DFT results

| formula | symmetry | functional | result |
|---|---|---|---|
| Hf4GaPN2 | P-6m2 | r2SCAN | mean Bader basin volume (Hf) 13.1 Å³; mean Bader basin volume (Ga) 23.1 Å³; mean Bader basin volume (P) 20.0 Å³; mean Bader basin volume (N) 12.3 Å³ |
| Pd6Cu5Ga | Cmmm | r2SCAN | mean Bader basin volume (Pd) 15.7 Å³; mean Bader basin volume (Cu) 11.0 Å³; mean Bader basin volume (Ga) 11.0 Å³ |